{"compound": "FeCoPt", "space_group": "#63", "method": "r²SCAN", "density of states within about 0.4 eV of the Fermi level [states/eV per atom]": 0.429, "spin polarisation near the Fermi level [%]": -39.01, "largest spin moment on one atom [μB]": 3.085}
{"compound": "RuNi₆Cu", "space_group": "#123", "system": "neutral ruthenium vacancy defect (Vac_Ru), supercell of 32 atoms", "method": "vdW-DF2", "density of states within about 0.4 eV of the Fermi level [states/eV per atom]": 1.502, "spin polarisation near the Fermi level [%]": -15.56, "net spin moment of the cell [μB]": 7.402, "largest spin moment on one atom [μB]": 0.384}
{"compound": "cinnabar-type HgO", "system": "beryllium substitutional on mercury (Be_Hg), doped with 16.7% beryllium", "method": "r2SCAN+rVV10", "lattice constant a [Å]": 3.497, "lattice constant c [Å]": 8.510, "mean distance from the doped site to its 2 nearest neighbours [Å]": 1.460, "change in volume per atom [%]": -4.877}
{"compound": "MoO₂Cl₂", "space_group": "#9", "system": "2D form, 1-layer slab", "method": "rVV10", "cleavage energy [J/m2]": 0.22}
{"compound": "LaHCl₂", "space_group": "#160", "method": "rVV10", "lowest optical phonon at the zone centre (negative if imaginary) [cm⁻¹]": 146.4}
{"compound": "Sc₄InBiN₂", "space_group": "#187", "method": "BEEF-vdW", "density of states within about 0.2 eV of the Fermi level [states/eV per atom]": 0.508}
{"compound": "Ca₂Au₆Sb(101̄0) slab", "space_group": "#164", "system": "t_film = 11.0 Å", "method": "HISS", "calculated band gap [eV]": 0.00}
{"compound": "Hg3TeSe2", "space_group": "Cmc21", "method": "BLYP", "volume [Å³/atom]": 35.7}
{"compound": "Nb₃WSi₂C₆", "space_group": "#156", "system": "neutral carbon vacancy defect (Vac_C) (site 5 of 6), 36-atom supercell, referenced to the pure elements", "method": "PET-MAD-S 1.6 (machine-learned potential)", "defect formation energy [eV]": 1.41}
{"compound": "MnCo₃Al₂", "space_group": "#164", "system": "silicon substitutional on aluminum (Si_Al) (site 3 of 3), 1 out of 12", "method": "HISS", "density of states within about 0.4 eV of the Fermi level [states/eV per atom]": 0.304, "spin polarisation near the Fermi level [%]": -28.33, "net spin moment of the cell [μB]": 45.68, "largest spin moment on one atom [μB]": 3.798}
{"compound": "LaOH", "space_group": "#216", "method": "HSE06", "volume [Å³/atom]": 15.1}
{"compound": "Ti3Cu3O", "space_group": "Fd-3m", "system": "Ag substituting for Cu (6-fold site), 1 in 12", "method": "r²SCAN", "substitution energy [eV]": 0.70}
{"compound": "CuInCrS₄", "space_group": "#74", "system": "neutral indium vacancy defect (Vac_In), supercell of 28 atoms", "method": "HSE06", "density of states within about 0.4 eV of the Fermi level [states/eV per atom]": 0.252, "spin polarisation near the Fermi level [%]": 61.63, "net spin moment of the cell [μB]": 5.001, "largest spin moment on one atom [μB]": 2.721}
{"compound": "PtAg₂Cu₃(110) slab", "space_group": "#47", "system": "t_film = 4.4 Å", "method": "rMS-RPBEl", "work function [eV]": 4.76}
{"compound": "Pd₇In", "system": "(100)-cut slab, about 8 Å thick, with magnesium in place of the outermost indium", "method": "r²SCAN", "work function [eV]": 4.81}
{"compound": "ScClI2", "space_group": "C2/m", "method": "HISS", "calculated smallest direct gap [eV]": 3.563}
{"compound": "Ba₃Au₄Al₄", "space_group": "#121", "system": "europium substitutional on barium (Eu_Ba), 1 out of 9", "method": "PET-OMat-S (machine-learned potential)", "substitution energy [eV]": -0.20}
{"compound": "Mg₃Zn₅Se₄Te₄", "space_group": "#6", "method": "vdW-DF3-opt2", "calculated widest gap near the Fermi level [eV]": 0.959, "calculated gap between filled and empty levels [eV]": 0.959}
{"compound": "BaLaAu2Zn2", "space_group": "P-3m1", "system": "Al substituting for Zn, 1 in 8", "method": "AM05", "remark": "doubtful: it includes the strain energy of another functional's geometry", "substitution energy [eV]": -0.14}
{"compound": "TiTa₃O₆", "space_group": "#148", "method": "HSE06", "calculated widest gap near the Fermi level [eV]": 1.270, "calculated gap between filled and empty levels [eV]": 1.270}
{"compound": "CoNiAs", "space_group": "F-43m", "method": "PET-OMat-S (machine-learned potential)", "lowest optical phonon at the zone centre (negative if imaginary) [cm⁻¹]": 231.9}
{"compound": "NbW₂MoB₄", "space_group": "#38", "system": "neutral tungsten vacancy defect (Vac_W), supercell of 24 atoms", "method": "GGA-PBEsol", "remark": "doubtful: the average over energy may be far from the value at the Fermi level itself, and can even change the other way", "density of states within about 0.4 eV of the Fermi level [states/eV per atom]": 0.347}
{"compound": "RhInBi", "space_group": "F-43m", "system": "(110) surface, 6.8 Å film", "method": "MACE-MPA-0 (machine-learned potential)", "surface energy [J/m2]": 0.59}
{"compound": "TiTaCo₆", "space_group": "#25", "method": "r²SCAN", "remark": "doubtful", "density of states within about 0.4 eV of the Fermi level [states/eV per atom]": 0.793, "spin polarisation near the Fermi level [%]": -47.00, "largest spin moment on one atom [μB]": 1.570}